Crystal; Case; Functional; Remark; ⁶⁷Zn quadrupole coupling constant (C_Q) [MHz]
amorphous InGaZnO4 (cooled at 270 K/ps); "Zn atom (bonded to 4 O and 1 H; to 5 O without the defect; 1.70 Å from the defect) at an O vacancy holding two H (charge +2; as one H on metal and a hydroxyl; the missing O was bonded to 2 In and 2 Zn; nearest metals Zn at 1.7 Å, Zn at 1.9 Å, In at 2.9 Å, In at 3.4 Å and Ga at 3.5 Å)"; LAK on r²SCAN geometries; "such values missed their lab check; a learned potential made the glass; includes a lasting rearrangement of the glass"; -14.2